First-principles data

cubic aluminum phosphide, H_i center, charge -1, no free-carrier scattering, 1e20 defects/cm³ by PBEsol (partly with r2SCAN force constants) + T-matrix and Boltzmann transport (remark: the same calculation in r2SCAN missed its lab check on dopants that give free carriers; the defect's scattering is probably a little low; rough, as an atom is too loosely held to be harmonic) -> lattice thermal conductivity at 200 K 49.0 W/(m K), lattice thermal conductivity at 400 K 30.7 W/(m K), lattice thermal conductivity at 600 K 21.9 W/(m K)
c-silicon, Se_Si center, neutral, 1e20 defects/cm³ by HSE06 (partly with r2SCAN force constants) + T-matrix and Boltzmann transport (remark: the same calculation in r2SCAN missed its lab check; rough, as its electronic state depends on the k-points; the force constants are rough) -> lattice thermal conductivity at 200 K 98.5 W/(m K), lattice thermal conductivity at 400 K 56.0 W/(m K), lattice thermal conductivity at 600 K 40.4 W/(m K)
zinc-blende ZnSe (F-43m, No. 216), Sb_Se center, charge -1, no free-carrier scattering, 1e20 defects/cm³ by PBEsol (partly with r2SCAN force constants) + T-matrix and Boltzmann transport (remark: the same calculation in r2SCAN missed its lab check on dopants that give free carriers; the defect's scattering is probably a little low; the change in the bonds probably reaches beyond the atoms calculated) -> lattice thermal conductivity at 200 K 23.8 W/(m K), lattice thermal conductivity at 400 K 11.5 W/(m K), lattice thermal conductivity at 600 K 7.23 W/(m K)
zinc-blende gallium arsenide, Ti_i center, charge +1, 3 unpaired electrons, no free-carrier scattering, 1e20 defects/cm³ by r2SCAN + T-matrix and Boltzmann transport (remark: this method missed its lab check on dopants that give free carriers; the defect's scattering is probably a little low; leaves out scattering by the defect's spin or reorientation) -> lattice thermal conductivity at 200 K 40.0 W/(m K), lattice thermal conductivity at 400 K 21.8 W/(m K), lattice thermal conductivity at 600 K 15.0 W/(m K)
cubic ZnTe (zinc telluride) (F-43m, No. 216), As_Zn center, charge +1, no free-carrier scattering, 1e20 defects/cm³ by PBEsol (partly with r2SCAN force constants) + T-matrix and Boltzmann transport (remark: the same calculation in r2SCAN missed its lab check on dopants that give free carriers; the defect's scattering is probably a little low; from a small supercell, whose images affect the defect strongly) -> lattice thermal conductivity at 200 K 12.4 W/(m K), lattice thermal conductivity at 400 K 7.19 W/(m K), lattice thermal conductivity at 600 K 5.02 W/(m K)
wurtzite gallium nitride, Cu_Ga center, neutral, 2 unpaired electrons, 1e20 defects/cm³, averaged over directions by PBEsol (partly with r2SCAN force constants) + T-matrix and Boltzmann transport (remark: the same calculation in r2SCAN missed its lab check; leaves out scattering by the defect's spin or reorientation; rough, as its electronic state depends on the k-points; sensitive to a small gap between the defect's levels) -> lattice thermal conductivity at 200 K 90.4 W/(m K), lattice thermal conductivity at 400 K 62.5 W/(m K), lattice thermal conductivity at 600 K 48.1 W/(m K)
rhombohedral ZnInGaO4 (indium gallium zinc oxide) (R3m, No. 160), Gd_Zn center, ordered model, charge +1, no free-carrier scattering, 1e20 defects/cm³, averaged over directions by r2SCAN + T-matrix and Boltzmann transport (remark: this method missed its lab check on dopants that give free carriers; the defect's scattering is probably a little low; the real, disordered material conducts heat much less well) -> lattice thermal conductivity at 200 K 24.3 W/(m K), lattice thermal conductivity at 400 K 12.2 W/(m K), lattice thermal conductivity at 600 K 8.25 W/(m K)